diamond cubic Si (Fd-3m), Bi on Si's site next to S on Si's site, net spin 0 μB at charge +1 and 1 μB at charge 0 by r²SCAN (remark: it has rearranged away from the named sites; depends on the cell's size) → mass-weighted structural difference ΔQ = (Σ mi ΔR_i²)^½ between charge states +1 and 0 0.55 amu^½ Å, largest atom displacement on changing charge state, +1/0 0.06 Å
m-hafnia, Ni(i), total magnetic moment 1 μB for q = +3 and 0 μB for q = +2 by DD-r²SCAN → mass-weighted structural difference ΔQ = (Σ mi ΔR_i²)^½ between charge states +3 and +2 2.31 amu^½ Å, largest atom displacement on changing charge state, +3/+2 0.16 Å
tetragonal SrTiO3 (I4/mcm), Pt on Ti's site, net spin 1 μB at charge +1 and 0 μB at charge 0 by r²SCAN (remark: depends on the cell's size; may include a distortion of the host itself) → mass-weighted structural difference ΔQ = (Σ mi ΔR_i²)^½ between charge states +1 and 0 1.43 amu^½ Å, largest atom displacement on changing charge state, +1/0 0.06 Å
wurtzite AlN (P63mc), Tc on Al's site, net spin 5 μB at charge -1 and 4 μB at charge -2 by HSE → mass-weighted structural difference ΔQ = (Σ mi ΔR_i²)^½ between charge states -1 and -2 2.84 amu^½ Å, largest atom displacement on changing charge state, -1/-2 0.26 Å
hexagonal lanthana (#164), C(O), total spin moment of 0 μB in the +4 charge state and 1 μB in the +3 charge state, with a metastable structure in the +3 charge state by r²SCAN (remark: it has rearranged away from the named sites; one charge is never the lowest (negative U)) → mass-weighted structural difference ΔQ = (Σ mi ΔR_i²)^½ between charge states +4 and +3 3.30 amu^½ Å, largest atom displacement on changing charge state, +4/+3 0.14 Å
4H-silicon carbide, nearest-neighbor Al(Si)–Va(C) pair, hk pair with h on the C sublattice and k on the Si sublattice, net magnetic moment 1 μB when the charge is 0 and 0 μB when it is -1 by DD-r²SCAN (remark: the spin is unsure) → mass-weighted structural difference ΔQ = (Σ mi ΔR_i²)^½ between charge states 0 and -1 1.70 amu^½ Å, largest atom displacement on changing charge state, 0/-1 0.16 Å
beta-gallium(III) oxide (#12), nearest-neighbor H(i)–O(i) pair, total magnetic moment 1 μB for q = +2 and 0 μB for q = +1 by r²SCAN (remark: the pair isn't bound at some charges) → mass-weighted structural difference ΔQ = (Σ mi ΔR_i²)^½ between charge states +2 and +1 3.00 amu^½ Å, largest atom displacement on changing charge state, +2/+1 0.32 Å
gallium phosphide, Rh(Ga), total spin moment of 2 μB in the 0 charge state and 3 μB in the -1 charge state, with a metastable structure in the 0 charge state by HISS → mass-weighted structural difference ΔQ = (Σ mi ΔR_i²)^½ between charge states 0 and -1 1.94 amu^½ Å, largest atom displacement on changing charge state, 0/-1 0.13 Å